Computed values

Crystal; Symmetry; Functional; Remark; Result
SnCd3Se4; #121; MACE-MPA-0 (machine-learned potential); doubtful: the cell is unstable against strain in DFT; "elastic constant C11 41.55 GPa; elastic constant C12 32.81 GPa; elastic constant C13 32.42 GPa; elastic constant C33 40.19 GPa; elastic constant C44 -4.76 GPa"
Pt2Sc; #139; PBEsol; doubtful: the cell is unstable against strain in DFT; "elastic constant C11 131.2 GPa; elastic constant C12 226.3 GPa; elastic constant C13 158.4 GPa; elastic constant C33 238.4 GPa; elastic constant C44 61.34 GPa"
SnGa2Zn2; #164; PET-OMat-S (machine-learned potential); -; "elastic constant C11 51.15 GPa; elastic constant C12 46.44 GPa; elastic constant C13 49.10 GPa; elastic constant C33 72.61 GPa; elastic constant C44 7.15 GPa"
Zn3PbSe4; #215; optB88-vdW; -; "elastic constant C11 58.00 GPa; elastic constant C12 41.02 GPa"
PbCdK2O4; #121; PBEsol; -; "elastic constant C11 53.60 GPa; elastic constant C12 57.11 GPa; elastic constant C13 45.91 GPa; elastic constant C33 94.77 GPa; elastic constant C44 0.83 GPa"
KICl2; P63/mmc; MACE-MPA-0 (machine-learned potential); -; "elastic constant C11 12.25 GPa; elastic constant C12 6.66 GPa; elastic constant C13 10.29 GPa; elastic constant C33 25.90 GPa; elastic constant C44 -0.78 GPa"
RuPdO2; R-3m; PBEsol; doubtful: the cell is unstable against strain in DFT; "elastic constant C11 178.7 GPa; elastic constant C12 216.2 GPa; elastic constant C13 171.7 GPa; elastic constant C33 556.6 GPa; elastic constant C44 57.07 GPa"
HfHgS2; R-3m; PET-OMAD-S (machine-learned potential); -; "elastic constant C11 85.54 GPa; elastic constant C12 10.50 GPa; elastic constant C13 -3.44 GPa; elastic constant C33 25.41 GPa; elastic constant C44 -0.50 GPa"
AgCoV4; #123; PBEsol; doubtful: the cell is unstable against strain in DFT; "elastic constant C11 311.4 GPa; elastic constant C12 134.3 GPa; elastic constant C13 137.9 GPa; elastic constant C33 302.6 GPa; elastic constant C44 62.11 GPa"
BiInMg; #216; PET-OMat-S (machine-learned potential); -; "elastic constant C11 62.75 GPa; elastic constant C12 23.02 GPa; elastic constant C44 -1.80 GPa"
Ga3Au4; #139; PET-OMat-S (machine-learned potential); -; "elastic constant C11 84.18 GPa; elastic constant C12 69.22 GPa; elastic constant C13 70.93 GPa; elastic constant C33 178.4 GPa; elastic constant C44 -23.79 GPa"
RbICl2; #194; MACE-MPA-0 (machine-learned potential); -; "elastic constant C11 13.09 GPa; elastic constant C12 7.43 GPa; elastic constant C13 8.03 GPa; elastic constant C33 13.96 GPa; elastic constant C44 -1.15 GPa"
KLiSO4; #82; PBEsol; doubtful: the cell is unstable against strain in DFT; "elastic constant C11 55.39 GPa; elastic constant C12 22.00 GPa; elastic constant C13 26.63 GPa; elastic constant C33 40.86 GPa; elastic constant C44 -156.2 GPa"
RbK2PS4; #121; PET-OMat-S (machine-learned potential); doubtful: the cell is unstable against strain in DFT; "elastic constant C11 36.82 GPa; elastic constant C12 6.91 GPa; elastic constant C13 10.60 GPa; elastic constant C33 23.48 GPa; elastic constant C44 5.50 GPa"
CsNCO; #160; vdW-DF2; -; "elastic constant C11 16.60 GPa; elastic constant C12 11.31 GPa; elastic constant C13 14.84 GPa; elastic constant C33 29.58 GPa; elastic constant C44 -0.20 GPa"
SnCaN2; #122; LDA; doubtful: the cell is unstable against strain in DFT; "elastic constant C11 249.3 GPa; elastic constant C12 69.02 GPa; elastic constant C13 85.88 GPa; elastic constant C33 73.26 GPa; elastic constant C44 67.11 GPa"
Al2RhPt; #225; PET-OMAD-S (machine-learned potential); doubtful: the cell is unstable against strain in DFT; "elastic constant C11 114.5 GPa; elastic constant C12 230.8 GPa; elastic constant C44 100.8 GPa"
Sc2TaNbGe2; P-4m2; HSE06; doubtful: the cell is unstable against strain in DFT; "elastic constant C11 120.1 GPa; elastic constant C12 170.1 GPa; elastic constant C13 74.23 GPa; elastic constant C33 251.0 GPa; elastic constant C44 69.30 GPa"
SnNiPd2; #225; MACE-MPA-0 (machine-learned potential); doubtful: the cell is unstable against strain in DFT; "elastic constant C11 132.3 GPa; elastic constant C12 157.3 GPa; elastic constant C44 81.54 GPa"
ZnBa2Si; #160; PET-OMAD-S (machine-learned potential); -; "elastic constant C11 60.07 GPa; elastic constant C12 8.03 GPa; elastic constant C13 -1.07 GPa; elastic constant C33 -2.87 GPa; elastic constant C44 -0.69 GPa"
AgY2; #140; PET-OMat-S (machine-learned potential); -; "elastic constant C11 54.84 GPa; elastic constant C12 61.72 GPa; elastic constant C13 38.77 GPa; elastic constant C33 74.15 GPa; elastic constant C44 2.34 GPa"
SnInSb; #216; LDA; doubtful: the cell is unstable against strain in DFT; "elastic constant C11 39.90 GPa; elastic constant C12 43.84 GPa; elastic constant C44 -13.56 GPa"
MgGa3O; Pm-3m; HSE06; doubtful: the cell is unstable against strain in DFT; "elastic constant C11 41.90 GPa; elastic constant C12 65.25 GPa; elastic constant C44 -16.17 GPa"
Ba2NiGe; R3m; PET-OMat-S (machine-learned potential); -; "elastic constant C11 37.91 GPa; elastic constant C12 12.08 GPa; elastic constant C13 -0.17 GPa; elastic constant C33 -0.20 GPa; elastic constant C44 -0.04 GPa"